DFT results

r2SCAN+rVV10 run on bare RuAl(110) surface, surface Ru atom (bonded to 6 Al and 4 Ru, and to Al of the adsorbate; level with the adsorbate-free surface's top heavy atom) beside intact adsorbed AlHMe2, θ = 1.00 nm⁻² (remark: partly dissociated, with a bond stretched by over 18%; at best metastable, as a reacted form is lower) finished: shortest bond length Ru-Al = 2.57 Å, longest bond length Ru-Al = 2.60 Å, shortest bond length Ru-Ru = 2.87 Å, longest bond length Ru-Ru = 3.10 Å, bond length Ru-Al (to the adsorbate) = 2.70 Å